Simulation summary

r²SCAN+D3(BJ) run on Cd5HgS6 in P1 (remark: doubtful) finished: energy of mixing from HgS and CdS in the P3221 structure = 25.68 meV/atom
optB88-vdW run on CdHgS2 in C2 (remark: doubtful: it includes the strain energy of another functional's geometry) finished: energy of mixing from HgS and CdS in the P3221 structure = 15.34 meV/atom